- YSbO$_3$ (R3m): MACE-MPA-0+D3(BJ) (machine-learned potential) (remark: doubtful: the cell's symmetry or starting geometry may have kept it from a lower structure) ΔH$_f$ -2.6 eV per atom
- FrRb$_2$Au$_3$ (P4/mmm), neutral Au vacancy (VAu) (next to 6 Au and 8 Rb), calculated in a cell of 24 atoms: r2SCAN mean outward relaxation of the nearest neighbours around the defect 0.054 Å, maximum displacement of a host atom from its unrelaxed position 0.136 Å